DFT results

According to r2SCAN0, a neutral Cu interstitial in ordered Hf0.5Zr0.5SnS4 in P2/m (24-atom cell) (remark: doubtful) has a net spin moment of the cell of 0.000 μB and a largest spin moment on one atom of 0.000 μB.
At the r2SCAN level, Sb substituting for Se in Cd2SnSe4 in I-42m (1 in 20) shows a net spin moment of the cell of 1 μB and a largest spin moment on one atom of 0.387 μB.
According to r2SCAN, a neutral Ga vacancy defect (site 3 of 4) in InGa2P3 in P3m1 (36-atom cell) (remark: doubtful: the moment doesn't fit the electron count, so bands are partly filled on this k-mesh) has a net spin moment of the cell of 0.875 μB and a largest spin moment on one atom of 0.084 μB.
According to LDA, a Ca-on-K substitution (9-fold site) in KInBr3 in P-3 (1 in 8) (remark: doubtful: the moment doesn't fit the electron count, so bands are partly filled on this k-mesh) has a net spin moment of the cell of 0.776 μB and a largest spin moment on one atom of 0.157 μB.
At the HSE06 level, a neutral Pd-on-Fe antisite in a sheet of FePd2O6 (36-atom cell) (remark: doubtful: the run may have ended in a false, metastable or unconverged electronic or spin state) shows a net spin moment of the cell of 6 μB and a largest spin moment on one atom of 2.108 μB.
According to r2SCAN+D3(BJ), a neutral F interstitial in Mg3CdZn2O6 in C222 (24-atom cell) has a net spin moment of the cell of 1 μB and a largest spin moment on one atom of 0.224 μB.
According to AM05, a neutral P vacancy (site 3 of 6) in Ga2AlP3 in Cm (36-atom cell) (remark: doubtful) has a net spin moment of the cell of 0.005 μB and a largest spin moment on one atom of 0.000 μB.
According to DD-PBE0, a Ru-on-Si substitution in davemaoite (CaSiO3) in Pm-3m (1 in 7) has a net spin moment of the cell of 2 μB and a largest spin moment on one atom of 1.205 μB.